crystal  symmetry  method  B0 [GPa]
bismuth iridate  Imma, No. 74  DFT-r2SCAN  196